Computed values

Co2PtNi3(010) surface in Amm2, 5.1-Å-thick slab / HSE (remark: doubtful: it includes the strain energy of another functional's geometry) / surface energy 1.66 J/m²
tetragonal indium(II) telluride in I4/mcm, vanadium atom occupying an In lattice site (4-fold site), substitution level 1/16 / r²SCAN / net spin moment of the cell 2 μB / largest spin moment on one atom 2.128 μB
Co3Ga(100) surface in I4/mmm, 7.2-Å-thick slab / GGA-PBEsol / density of states within about 0.2 eV of the Fermi level 1.461 states/eV per atom / spin polarisation near the Fermi level -67.77 % / largest spin moment on one atom 1.802 μB
Hf3P in I-4, (110) surface, 15.0 Å film / optB88-vdW / work function 3.62 eV
Mn3Fe3Ni in R3m, neutral Mn-on-Ni antisite defect, 28-site supercell / r²SCAN (remark: doubtful: the cell may not be fully relaxed) / mean outward shift of the defect site's first shell of neighbours 0.020 Å / largest shift of a host atom 0.313 Å
Ta3O7F(010) surface in Cmmm, 10.7-Å-thick slab / r²SCAN+D3(BJ) / electron affinity 3.01 eV
LaScZn2(110) surface in P4/mmm, 9.7-Å-thick slab / r²SCAN / mean distance to the nearest neighbour 2.886 Å / distance between the film's outermost nuclei 7.689 Å / shortest distance between two atoms 2.757 Å
Co2AgCu in R-3m, (11-20) surface, 5.2 Å film / GGA-PBEsol / density of states within about 0.2 eV of the Fermi level 1.078 states/eV per atom / spin polarisation near the Fermi level -61.87 % / largest spin moment on one atom 1.864 μB
MgSnPAs in I212121, Bi substituting for Sn, 1 in 8 / r²SCAN / lattice constant a 5.965 Å / lattice constant b 6.043 Å / lattice constant c 11.81 Å / mean distance from the doped site to its 4 nearest neighbours 2.744 Å / change in volume per atom 1.245 %
Fe2Al3 in I4/mmm, neutral Fe vacancy, 25-atom cell / TPSS / density of states within about 0.4 eV of the Fermi level 0.687 states/eV per atom / spin polarisation near the Fermi level -34.51 % / net spin moment of the cell 4.086 μB / largest spin moment on one atom 0.991 μB
YPd4Au3 in Pmma, Cd substituting for Pd (site 1 of 2), 1 in 16 / HSE (remark: doubtful: it includes the strain energy of another functional's geometry) / substitution energy 0.28 eV
LaScB2O6 in R-3, Ba atom occupying a La lattice site, substitution level 1/4 / r²SCAN / substitution energy 4.30 eV